First-principles data

| compound | space group | system | method | remark | result |
|---|---|---|---|---|---|
| hafnium oxide | Pca2_1, orthorhombic | Y–Ti complex (Y_Hf–Ti_Hf), charge 0, spin 1/2, about C1 symmetry, nucleus: O with 1 Ti at 1.88 Å, 1 Hf at 2.22 Å and 1 Y at 2.55 Å, 2.25 Å from the atom with the most spin | r²SCAN on HSE06 geometries | a lower, rearranged state exists; the electron may be partly the host's own; in a test radical the isotropic part was over 25% off the all-electron value | isotropic hyperfine parameter a for ¹⁷O -62.9 MHz; uniaxial hyperfine constant b of the oxygen-17 nucleus (A∥ = a + 2b) -58.2 MHz |
| sapphire (alumina) | - | Cu–N complex (Cu_i–N_O), charge -1, spin 1/2, about C1 symmetry, nucleus: O with 4 Al at 1.85 to 2.08 Å, 2.08 Å from the atom with the most spin | PBEsol on HSE06 geometries | this charge is never the stable one | isotropic hyperfine parameter a for ¹⁷O -158 MHz; uniaxial hyperfine constant b of the oxygen-17 nucleus (A∥ = a + 2b) -12.2 MHz; Voronoi spin population of the atom 0.094 electrons |
| alpha-quartz silica | P3_221, trigonal | Ir replacing Si (Ir_Si), charge -2, spin 1/2, about C1 symmetry, nucleus: O with 1 Si at 1.58 Å and 1 Ir at 1.99 Å, 1.99 Å from the atom with the most spin | DD-PBE0 on HSE06 geometries | - | isotropic hyperfine parameter a for ¹⁷O 1.13 MHz; uniaxial hyperfine constant b of the oxygen-17 nucleus (A∥ = a + 2b) -12.6 MHz; ¹⁷O quadrupolar coupling constant CQ 5.07 MHz; Voronoi spin population of the atom 0.070 electrons |
| periclase (magnesium oxide) | - | Ga–F complex (Ga_Mg–F_O), charge +1, spin 1/2, about C4v symmetry, nucleus: O with 5 Mg at 2.09 to 2.13 Å and 1 Ga at 2.15 Å, 2.15 Å from the atom with the most spin, mean of 4 alike | r²SCAN on HSE06 geometries | this charge is never the stable one; in a test radical the isotropic part was over 25% off the all-electron value | isotropic hyperfine parameter a for ¹⁷O -109 MHz; uniaxial hyperfine constant b of the oxygen-17 nucleus (A∥ = a + 2b) -13.0 MHz |